1. Cu2CaCl4 in P-42m: DFT-PBEsol lowest ω<sub>opt</sub>(Γ) (< 0 if imaginary) 36.92 1/cm, average ε<sub>∞</sub> 3.688, zero-frequency electronic refractive index (directional average) 1.920, birefringence n<sub>∥</sub> − n<sub>⊥</sub> relative to the optic axis -0.050